{"compound": "strontium copper germanide (Sr3Cu2Ge3)", "space_group": "Cmcm, #63", "system": "(010) slab, 11.4 Å film", "method": "r2SCAN meta-GGA", "mean nearest-neighbour distance [angstrom]": 2.719, "height difference between the highest and lowest nuclei in the film [angstrom]": 10.59, "shortest nearest-neighbor distance [angstrom]": 2.406}
{"compound": "Zr2MoCu intermetallic", "system": "slab cut parallel to the (110) plane, about 7 Å thick, with Ni for the outermost Cu", "method": "DFT (PBEsol)", "mean nearest-neighbour distance [angstrom]": 2.722, "distance between the outermost atomic planes [angstrom]": 4.650, "nearest-neighbor distance between a substituted site and the rest of the film [angstrom]": 2.612}
{"compound": "Sc3AsTe3", "space_group": "P21/m", "system": "(010) surface, 7.9 Å film", "method": "r2SCAN meta-GGA", "mean nearest-neighbour distance [angstrom]": 2.722, "height difference between the highest and lowest nuclei in the film [angstrom]": 8.516, "shortest nearest-neighbor distance [angstrom]": 2.618}
{"compound": "Ta2Ni3 intermetallic", "space_group": "P4/nmm, #129", "system": "(110) slab, 4.4 Å film", "method": "r2SCAN meta-GGA", "mean nearest-neighbour distance [angstrom]": 2.410, "height difference between the highest and lowest nuclei in the film [angstrom]": 2.199, "shortest nearest-neighbor distance [angstrom]": 2.406}
{"compound": "Br2ClTl3(010) surface", "space_group": "Immm, #71", "system": "13.0 Å film", "method": "HSE06 hybrid DFT", "mean nearest-neighbour distance [angstrom]": 3.107, "height difference between the highest and lowest nuclei in the film [angstrom]": 10.11, "shortest nearest-neighbor distance [angstrom]": 2.993}
{"compound": "RuIr4Co3 intermetallic", "space_group": "P4/mmm, #123", "system": "(110) slab, 7.5 Å film", "method": "r2SCAN meta-GGA", "remark": "doubtful", "mean nearest-neighbour distance [angstrom]": 2.540, "height difference between the highest and lowest nuclei in the film [angstrom]": 5.596, "shortest nearest-neighbor distance [angstrom]": 2.526}
{"compound": "nickel silver silicide (Ni2AgSi)", "system": "slab cut parallel to the (110) plane, about 8 Å thick (on the ordered crystal's own axes), with Cu for the outermost Ag", "method": "DFT (PBEsol)", "mean nearest-neighbour distance [angstrom]": 2.351, "distance between the outermost atomic planes [angstrom]": 5.928, "nearest-neighbor distance between a substituted site and the rest of the film [angstrom]": 2.553}
{"compound": "CdSe2Te2Zn3(11-20) surface", "space_group": "P3m1, #156", "system": "4.2 Å film", "method": "HSE06 hybrid DFT", "mean nearest-neighbour distance [angstrom]": 2.466, "height difference between the highest and lowest nuclei in the film [angstrom]": 3.115, "shortest nearest-neighbor distance [angstrom]": 2.387}